Simulation summary

YTaN2 (P6_3/mmc), keeping the ScTaN2 lattice | r²SCAN | average nearest-neighbour interatomic distance 2.183 Å | average distance from the Y site to its 6 nearest neighbors 2.256 Å
BaSrSn2N4 (I-4), under uniaxial strain of +1% in the [110] direction | PET-MAD-S 1.6 (machine-learned potential) | cell volume per atom 17.7 Å3/atom